Computed values

We ran r2SCAN with HSE06 band edges on Ga-site Si (SiGa) in BiGaIr2S6 (bismuth gallium iridium sulfide) (P21/m) (in the growth that favours it most) and found that its formation energy (EF = Eg/2) is 0.64 eV.

We ran r2SCAN with HSE06 band edges on interstitial La in LaSeF (P63/mmc) (in the growth that favours it most) (remark: further charges may be stable) and found that its formation energy (EF = Eg/2) is 2.25 eV.

We ran r2SCAN with HSE06 band edges on a Sr self-interstitial (Sr(i)) in beta-Sr2SiO4 (in the growth that favours it most) (remark: further charges may be stable) and found that its formation energy (EF = Eg/2) is 2.62 eV.

When a Cl vacancy (VCl) in matlockite-type SrClF (in the growth that favours it most) is calculated with r2SCAN with HSE06 band edges, the formation energy (EF = Eg/2) is -1.34 eV.

We ran r2SCAN+rVV10 with HSE06 band edges on Sn on In's site in C3H3InO6 (P63) (in equilibrium with the phases into which the crystal would decompose) and found that its formation energy (EF = Eg/2) is 1.36 eV.

We ran r2SCAN with HSE06 band edges on a Mg self-interstitial (Mg(i)) in Mg6ZrO8 (magnesium zirconium oxide) (Fm-3m) (in the growth that favours it most) (remark: further charges may be stable; The perfect crystal gains by a distortion that a defect or a carrier set off in another calculation, so it is probably unstable at 0 K, and these numbers are for the undistorted form) and found that its formation energy (EF = Eg/2) is -3.73 eV.

When a Hg vacancy (VHg) in wurtzite-stannite Cu2HgGeS4 (Pmn21) (in the growth that favours it most) is calculated with r2SCAN with HSE06 band edges (remark: further charges may be stable), the formation energy (EF = Eg/2) is 1.13 eV.

When Se vacancy in Cd4Te3Se (P-43m) (in the growth that favours it most) is calculated with r2SCAN+rVV10 with HSE06 band edges (remark: further charges may be stable), the formation energy (EF = Eg/2) is 1.35 eV.